formula	theory	remark	activation energy for migration of the Co–vacancy pair on Ru sites along [11̄00] [eV]	activation energy for migration of the Co–vacancy pair on Ru sites along [112̄2̄] [eV]	Em(Co_i) along [11̄00], interstitial or interstitialcy [eV]
Co diffusion along the (11-23)[1-100] symmetric tilt grain boundary in hcp Ru	DFT-PBEsol	the same calculation in r2SCAN missed its lab check	1.16	1.16	0.65